DFT results

* Zr6ZnSn2 [P-62m]: r2SCAN meta-GGA absorptive part of the interband relative permittivity at 3 eV 15, absorptive part of the interband relative permittivity at 5 eV 7.5
* Ti4AgGa5 [P4/mmm]: r2SCAN meta-GGA K_0 121 GPa